First-principles data

GeBr<sub>2</sub>⁺ + H + 2e⁻ channel in electron ionization of gaseous GeHBr<sub>2</sub> by CCSD(T)//ωB97X-D3(BJ) (remark: not checked against measurements) -> thermodynamic threshold energy at 0 K 11.02 eV
bixbyite In<sub>2</sub>O<sub>3</sub>, C<sub>O</sub>, charge state -1, 1 unpaired electron, free-carrier scattering neglected, defect concentration 1 × 10²⁰ cm⁻³ by PBEsol (partly with r²SCAN force constants) + T-matrix and Boltzmann transport (remark: the same calculation in r2SCAN missed its lab check on dopants that give free carriers; leaves out scattering by the defect's spin or reorientation; the change in the bonds probably reaches beyond the atoms calculated) -> ⟨τ<sub>ph</sub>-def⁻¹⟩ at 0.5 THz (mass difference only) 2e-05 ns⁻¹, ⟨τ<sub>ph</sub>-def⁻¹⟩ at 1 THz (mass difference only) 0.00031 ns⁻¹, ⟨τ<sub>ph</sub>-def⁻¹⟩ at 1.5 THz (mass difference only) 0.0015 ns⁻¹, ⟨τ<sub>ph</sub>-def⁻¹⟩ at 2 THz (mass difference only) 0.0046 ns⁻¹, ⟨τ<sub>ph</sub>-def⁻¹⟩ at 3 THz (mass difference only) 0.015 ns⁻¹, ⟨τ<sub>ph</sub>-def⁻¹⟩ at 4 THz (mass difference only) 0.018 ns⁻¹